First-principles data

Within LDA, PbBr₂ (space group Fm-3m, no. 225) is found to have a minimum optical phonon frequency ω_min at the Γ point (imaginary modes negative) of 63.56 cm^-1.